{"compound": "a free-standing (011) film of 4 cation layers cut from polar orthorhombic (Pca21) Hf0.5Zr0.5O2", "system": "polar axis c, Hf and Zr in alternate planes, bare", "method": "r2SCAN+rVV10", "remark": "not checked against measurements; includes the effect of the field from its faces' net charge; it may have no barrier to the lower form; only metastable", "excess stress per face along the cell's 5.25 Å edge (positive if tensile) [N/m]": -1.45, "excess stress per face perpendicular to the cell's 5.25 Å edge (positive if tensile) [N/m]": 4.30, "magnitude of the shear excess stress per face along the cell's 5.25 Å edge [N/m]": 1.40}